First-principles data

r2SCAN predicts that an In atom (neighbours O at 2.08, 2.16, 2.17, 2.17, 2.32 and 2.32 Å; nearest metal Ga at 3.02 Å; 3.78 Å from the defect) at interstitial H (charge +1; as a hydroxyl; nearest metals In at 2.4 Å, Ga at 2.4 Å, Ga at 2.5 Å, In at 2.6 Å and In at 3.8 Å) in a-InGaO (In:Ga = 1:1) (remark: not checked against measurements; a learned potential made the glass; without the cell's charged background, about 0.2 eV higher per unit of positive charge; with the core hole its sign may differ) has an initial-state In 1s core-level binding energy shift relative to the In average in the defect-free film of 0.19 eV and an initial-state In 1s core-level shift (CLS) from the same atom's binding energy in the pristine structure of 0.52 eV. r2SCAN predicts that an In atom (bonded to 6 O; 3.95 Å from the defect) at interstitial H (charge +1; as a hydroxyl; nearest metals Zn at 2.4 Å, In at 2.5 Å, Zn at 2.7 Å, In at 2.8 Å and Ga at 2.8 Å) in amorphous indium gallium zinc oxide with an atomic ratio of In:Ga:Zn = 3:1:2 (remark: not checked against measurements; a learned potential made the glass; without the cell's charged background, about 0.2 eV higher per unit of positive charge; with the core hole its sign may differ) has an initial-state In 1s core-level binding energy shift relative to the In average in the defect-free film of 0.10 eV and an initial-state In 1s core-level shift (CLS) from the same atom's binding energy in the pristine structure of 0.04 eV. r2SCAN gives an In atom (bonded to 6 O; 3.74 Å from the defect) at interstitial H (charge +1; as a hydroxyl; nearest metals Ga at 2.2 Å, In at 2.6 Å, In at 3.0 Å, Ga at 3.1 Å and In at 3.2 Å) in a-InGaO (In:Ga = 3:1) (remark: not checked against measurements; a learned potential made the glass; without the cell's charged background, about 0.2 eV higher per unit of positive charge; with the core hole its sign may differ) an initial-state In 1s core-level binding energy shift relative to the In average in the defect-free film of 0.22 eV and an initial-state In 1s core-level shift (CLS) from the same atom's binding energy in the pristine structure of 0.06 eV. r2SCAN predicts that an In atom (bonded to 4 O; to 5 O without the defect; 2.56 Å from the defect) at an O vacancy holding one H (charge -1; as H on metal; the missing O was bonded to 4 In; nearest metals In at 1.7 Å, In at 1.9 Å, In at 2.6 Å, In at 2.6 Å and In at 4.0 Å) in amorphous In-Ga-Zn oxide (In:Ga:Zn = 10:1:1) (remark: not checked against measurements; a learned potential made the glass; it may ionize in a larger cell; metals trap two of the electrons, and in HSE06 such forms are almost never as stable as charge +1; without the cell's charged background, about 0.2 eV higher per unit of positive charge; with the core hole its sign may differ) has an initial-state In 1s core-level binding energy shift relative to the In average in the defect-free film of 0.41 eV and an initial-state In 1s core-level shift (CLS) from the same atom's binding energy in the pristine structure of -0.03 eV. r2SCAN predicts that an In atom (with a share of the trapped electrons; neighbours O at 2.05, 2.13, 2.18 and 2.19 Å; nearest metal Zn at 2.84 Å; 6.68 Å from the defect) at interstitial H (charge -1; as a hydroxyl; nearest metals Zn at 2.5 Å, Zn at 2.5 Å, Zn at 2.5 Å, Zn at 2.8 Å and Ga at 3.2 Å) in amorphous indium gallium zinc oxide with an atomic ratio of In:Ga:Zn = 1:1:4 (remark: not checked against measurements; a learned potential made the glass; it may ionize in a larger cell; metals trap two of the electrons, and in HSE06 such forms are almost never as stable as charge +1; without the cell's charged background, about 0.2 eV higher per unit of positive charge; with the core hole its sign may differ) has an initial-state In 1s core-level binding energy shift relative to the In average in the defect-free film of 0.05 eV and an initial-state In 1s core-level shift (CLS) from the same atom's binding energy in the pristine structure of -0.02 eV. r2SCAN gives an In atom (bonded to 5 O; 3.63 Å from the defect) at interstitial H (charge -1; as H on metal; nearest metals In at 1.8 Å, In at 2.0 Å, Ga at 2.7 Å, In at 3.5 Å and In at 3.6 Å) in a-InGaO (In:Ga = 2:1) (remark: not checked against measurements; a learned potential made the glass; usually not the lowest form at this charge; includes a lasting rearrangement of the glass; without the cell's charged background, about 0.2 eV higher per unit of positive charge; with the core hole its sign may differ) an initial-state In 1s core-level binding energy shift relative to the In average in the defect-free film of 0.15 eV and an initial-state In 1s core-level shift (CLS) from the same atom's binding energy in the pristine structure of 0.11 eV. r2SCAN gives an In atom (bonded to 6 O; 3.57 Å from the defect) at interstitial H (charge -1; as H on metal; nearest metals Ga at 1.6 Å, In at 2.6 Å, Ga at 2.7 Å, Zn at 2.7 Å and Ga at 2.8 Å) in amorphous In-Ga-Zn oxide (In:Ga:Zn = 2:1:1) (remark: not checked against measurements; a learned potential made the glass; usually not the lowest form at this charge; without the cell's charged background, about 0.2 eV higher per unit of positive charge; with the core hole its sign may differ) an initial-state In 1s core-level binding energy shift relative to the In average in the defect-free film of -0.16 eV and an initial-state In 1s core-level shift (CLS) from the same atom's binding energy in the pristine structure of -0.18 eV. r2SCAN predicts that an In atom (bonded to 5 O; 2.82 Å from the defect) at interstitial H (charge -1; as a hydroxyl; nearest metals Zn at 2.4 Å, Zn at 2.5 Å, In at 2.7 Å, In at 2.8 Å and In at 3.0 Å) in a-InZnO (In:Zn = 2:1) (remark: not checked against measurements; a learned potential made the glass; metals trap two of the electrons, and in HSE06 such forms are almost never as stable as charge +1; includes a lasting rearrangement of the glass; without the cell's charged background, about 0.2 eV higher per unit of positive charge; with the core hole its sign may differ) has an initial-state In 1s core-level binding energy shift relative to the In average in the defect-free film of -0.21 eV and an initial-state In 1s core-level shift (CLS) from the same atom's binding energy in the pristine structure of 0.04 eV. r2SCAN predicts that an In atom (bonded to 6 O; 3.64 Å from the defect) at an O vacancy holding one H (charge +1; as H on metal; the missing O was bonded to 1 In, 1 Ga and 1 Zn; nearest metals Ga at 1.8 Å, In at 2.1 Å, Zn at 2.3 Å, Ga at 3.1 Å and In at 3.7 Å) in amorphous indium gallium zinc oxide with an atomic ratio of In:Ga:Zn = 3:2:1 (remark: not checked against measurements; a learned potential made the glass; without the cell's charged background, about 0.2 eV higher per unit of positive charge; with the core hole its sign may differ) has an initial-state In 1s core-level binding energy shift relative to the In average in the defect-free film of 0.27 eV and an initial-state In 1s core-level shift (CLS) from the same atom's binding energy in the pristine structure of 0.18 eV. r2SCAN gives an In atom (bonded to 6 O; to 5 O without the defect; 2.83 Å from the defect) at interstitial H (charge -1; as a hydroxyl; nearest metals Ga at 2.5 Å, Ga at 2.6 Å, In at 2.6 Å, Ga at 2.8 Å and In at 2.8 Å) in a-InGaO (In:Ga = 1:2) (remark: not checked against measurements; a learned potential made the glass; metals trap two of the electrons, and in HSE06 such forms are almost never as stable as charge +1; includes a lasting rearrangement of the glass; without the cell's charged background, about 0.2 eV higher per unit of positive charge; with the core hole its sign may differ) an initial-state In 1s core-level binding energy shift relative to the In average in the defect-free film of 0.27 eV and an initial-state In 1s core-level shift (CLS) from the same atom's binding energy in the pristine structure of 0.28 eV. r2SCAN gives an In atom (bonded to 6 O; 3.54 Å from the defect) at an O vacancy with two H 4.3 Å away (charge 0; as two H on metals; the missing O was bonded to 4 In; the metals nearest to the vacant site are In at 2.2 Å, In at 2.7 Å, In at 2.7 Å, In at 2.9 Å and Zn at 3.0 Å) in a-InZnO (In:Zn = 1:2) (remark: not checked against measurements; a learned potential made the glass; includes a lasting rearrangement of the glass; with the core hole its sign may differ) an initial-state In 1s core-level binding energy shift relative to the In average in the defect-free film of -0.37 eV and an initial-state In 1s core-level shift (CLS) from the same atom's binding energy in the pristine structure of -0.25 eV. r2SCAN predicts that an In atom (bonded to 6 O; 2.81 Å from the defect) at interstitial H (charge -1; as a hydroxyl; nearest metals Zn at 2.3 Å, Zn at 2.4 Å, Zn at 2.5 Å, Zn at 2.6 Å and In at 2.8 Å) in amorphous In-Ga-Zn oxide (In:Ga:Zn = 2:1:3) (remark: not checked against measurements; a learned potential made the glass; metals trap two of the electrons, and in HSE06 such forms are almost never as stable as charge +1; includes a lasting rearrangement of the glass; without the cell's charged background, about 0.2 eV higher per unit of positive charge; with the core hole its sign may differ) has an initial-state In 1s core-level binding energy shift relative to the In average in the defect-free film of -0.15 eV and an initial-state In 1s core-level shift (CLS) from the same atom's binding energy in the pristine structure of -0.04 eV. r2SCAN gives an In atom (with a share of the trapped electrons; neighbours O at 2.07, 2.17 and 2.18 Å; nearest metal In at 2.89 Å; 1.57 Å from the defect) at an O vacancy with one H 2.6 Å away (charge -1; as H on metal; the missing O was bonded to 2 In and 2 Zn; the metals nearest to the vacant site are In at 1.6 Å, In at 1.9 Å, Zn at 2.6 Å, Zn at 2.7 Å and Zn at 2.9 Å) in amorphous indium gallium zinc oxide with an atomic ratio of In:Ga:Zn = 5:1:6 (remark: not checked against measurements; a learned potential made the glass; it may ionize in a larger cell; metals trap two of the electrons, and in HSE06 such forms are almost never as stable as charge +1; without the cell's charged background, about 0.2 eV higher per unit of positive charge; with the core hole its sign may differ) an initial-state In 1s core-level binding energy shift relative to the In average in the defect-free film of -0.03 eV and an initial-state In 1s core-level shift (CLS) from the same atom's binding energy in the pristine structure of 0.28 eV. r2SCAN predicts that an In atom (neighbours O at 2.02, 2.13, 2.14, 2.16 and 2.42 Å; nearest metal Zn at 3.17 Å) in amorphous indium gallium zinc oxide with an atomic ratio of In:Ga:Zn = 2:1:2 (defect-free, quenched sample 7) (remark: not checked against measurements; a learned potential made the glass) has an initial-state In 1s core-level binding energy shift relative to the In average in the defect-free film of 0.15 eV. r2SCAN gives an In atom (bonded to 6 O; 2.70 Å from the defect) at an O vacancy with one H 2.2 Å away (charge -1; as H on metal; the missing O was bonded to 4 In; the metals nearest to the vacant site are In at 1.8 Å, In at 2.0 Å, In at 2.4 Å, In at 2.6 Å and In at 3.7 Å) in amorphous In-Ga-Zn oxide (In:Ga:Zn = 3:1:1) (remark: not checked against measurements; a learned potential made the glass; it may ionize in a larger cell; metals trap two of the electrons, and in HSE06 such forms are almost never as stable as charge +1; without the cell's charged background, about 0.2 eV higher per unit of positive charge; with the core hole its sign may differ) an initial-state In 1s core-level binding energy shift relative to the In average in the defect-free film of -0.36 eV and an initial-state In 1s core-level shift (CLS) from the same atom's binding energy in the pristine structure of 0.08 eV. r2SCAN gives an In atom (bonded to 6 O; 3.44 Å from the defect) at an O vacancy holding one H (charge +1; as H on metal; the missing O was bonded to 4 In; nearest metals In at 2.0 Å, In at 2.4 Å, In at 2.5 Å, In at 2.6 Å and In at 3.4 Å) in amorphous In2O3 (remark: not checked against measurements; a learned potential made the glass; without the cell's charged background, about 0.2 eV higher per unit of positive charge; with the core hole its sign may differ) an initial-state In 1s core-level binding energy shift relative to the In average in the defect-free film of -0.18 eV and an initial-state In 1s core-level shift (CLS) from the same atom's binding energy in the pristine structure of 0.00 eV. r2SCAN predicts that an In atom (bonded to 4 O and 1 H; to 5 O without the defect; 1.96 Å from the defect) at interstitial H (charge -1; as H on metal; nearest metals Ga at 1.6 Å, In at 2.0 Å, Zn at 3.0 Å, Ga at 3.1 Å and In at 3.5 Å) in amorphous indium gallium zinc oxide with an atomic ratio of In:Ga:Zn = 2:3:1 (remark: not checked against measurements; a learned potential made the glass; usually not the lowest form at this charge; includes a lasting rearrangement of the glass; without the cell's charged background, about 0.2 eV higher per unit of positive charge; with the core hole its sign may differ) has an initial-state In 1s core-level binding energy shift relative to the In average in the defect-free film of -0.04 eV and an initial-state In 1s core-level shift (CLS) from the same atom's binding energy in the pristine structure of 0.04 eV. r2SCAN gives an In atom (bonded to 5 O; 2.98 Å from the defect) at an O vacancy holding two H (charge +2; as one H on metal and a hydroxyl; the missing O was bonded to 1 In and 3 Zn; nearest metals In at 1.9 Å, Zn at 2.2 Å, Zn at 2.2 Å, Zn at 2.3 Å and In at 3.3 Å) in a-InZnO (In:Zn = 1:3) (remark: not checked against measurements; a learned potential made the glass; without the cell's charged background, about 0.2 eV higher per unit of positive charge; with the core hole its sign may differ) an initial-state In 1s core-level binding energy shift relative to the In average in the defect-free film of 0.43 eV and an initial-state In 1s core-level shift (CLS) from the same atom's binding energy in the pristine structure of 0.02 eV. r2SCAN gives an In atom (bonded to 6 O; to 5 O without the defect; 2.72 Å from the defect) at interstitial H (charge -1; as a hydroxyl; nearest metals Zn at 2.4 Å, In at 2.6 Å, In at 2.7 Å, In at 3.0 Å and In at 3.3 Å) in amorphous indium gallium zinc oxide with an atomic ratio of In:Ga:Zn = 4:1:1 (remark: not checked against measurements; a learned potential made the glass; metals trap two of the electrons, and in HSE06 such forms are almost never as stable as charge +1; includes a lasting rearrangement of the glass; without the cell's charged background, about 0.2 eV higher per unit of positive charge; with the core hole its sign may differ) an initial-state In 1s core-level binding energy shift relative to the In average in the defect-free film of 0.12 eV and an initial-state In 1s core-level shift (CLS) from the same atom's binding energy in the pristine structure of 0.26 eV. r2SCAN gives an In atom (bonded to 5 O; 3.99 Å from the defect) (the lower in shift of 2 such) at an O vacancy with one H 2.2 Å away (charge -1; as H on metal; the missing O was bonded to 1 In, 1 Ga and 2 Zn; the metals nearest to the vacant site are Zn at 1.4 Å, Ga at 1.5 Å, Zn at 2.0 Å, In at 2.4 Å and Zn at 3.4 Å) in amorphous indium gallium zinc oxide with an atomic ratio of In:Ga:Zn = 4:2:3 (remark: not checked against measurements; a learned potential made the glass; it may ionize in a larger cell; metals trap two of the electrons, and in HSE06 such forms are almost never as stable as charge +1; without the cell's charged background, about 0.2 eV higher per unit of positive charge; with the core hole its sign may differ) an initial-state In 1s core-level binding energy shift relative to the In average in the defect-free film of -0.32 eV and an initial-state In 1s core-level shift (CLS) from the same atom's binding energy in the pristine structure of -0.20 eV. r2SCAN gives an In atom (bonded to 6 O; 3.96 Å from the defect) at interstitial H (charge -1; as H on metal; nearest metals Zn at 1.6 Å, Zn at 1.7 Å, In at 3.3 Å, Zn at 3.5 Å and In at 3.6 Å) in amorphous In-Zn oxide (In:Zn = 1:1) (remark: not checked against measurements; a learned potential made the glass; usually not the lowest form at this charge; without the cell's charged background, about 0.2 eV higher per unit of positive charge; with the core hole its sign may differ) an initial-state In 1s core-level binding energy shift relative to the In average in the defect-free film of 0.27 eV and an initial-state In 1s core-level shift (CLS) from the same atom's binding energy in the pristine structure of 0.16 eV. r2SCAN gives an In atom (neighbours O at 2.00, 2.13 and 2.15 Å; H at 1.73 Å; nearest metal Zn at 3.29 Å; 1.73 Å from the defect) at an O vacancy with one H 3.5 Å away (charge -1; as H on metal; the missing O was bonded to 3 In and 1 Zn; the metals nearest to the vacant site are Zn at 1.5 Å, Zn at 1.7 Å, Zn at 1.8 Å, Zn at 2.4 Å and Zn at 3.2 Å) in amorphous InGaZnO4 (remark: not checked against measurements; a learned potential made the glass; metals trap two of the electrons, and in HSE06 such forms are almost never as stable as charge +1; includes a lasting rearrangement of the glass; without the cell's charged background, about 0.2 eV higher per unit of positive charge; with the core hole its sign may differ) an initial-state In 1s core-level binding energy shift relative to the In average in the defect-free film of 0.01 eV and an initial-state In 1s core-level shift (CLS) from the same atom's binding energy in the pristine structure of 0.09 eV.